DFT results

formula, case, functional, cobalt 3d content of the orbital vacated by vertical electron removal [%], chlorine 3p content of the orbital vacated by vertical electron removal [%], fluorine 2p content of the orbital vacated by vertical electron removal [%], rms radius of the orbital vacated by ionization without geometry relaxation [Å]
gaseous CoFCl(tmeda), name: chlorofluoro(tetramethylethylenediamine)cobalt, ωB97M-V//ωB97X-D3(BJ), 86, 8, 6, 1.1